Computed values

In₄I₃Cl (space group No. 65) by r2SCAN+rVV10 => me*[100] 0.28 m0, electron effective mass along b 0.31 m0, electron effective mass along [001] 0.32 m0
AcMgIO₆ (space group No. 149) by r2SCAN shifted to the HSE06 gap => optical absorption edge at 1 μm⁻¹ (direct transitions only) 5.29 eV, calculated onset–gap separation (E_onset − E_gap) 0.73 eV, optical absorption edge at 10 μm⁻¹ (direct transitions only) 5.61 eV, α at 589 nm (direct transitions only) 0.00 per μm, ideal solar cell efficiency for a 0.5 μm thick absorber with direct absorption only 0.0 %
La2Pd3PtP4 (space group P-4m2) by r2SCAN meta-GGA => dNN(Pd–P) 2.43 Å, dNN(Pt–P) 2.50 Å, dNN(La–P) 3.19 Å
InGeTaS₅ (space group No. 2) by r2SCAN meta-GGA => elastic constant C45 0.3 GPa, elastic constant C46 -5.8 GPa, elastic constant C56 -1.2 GPa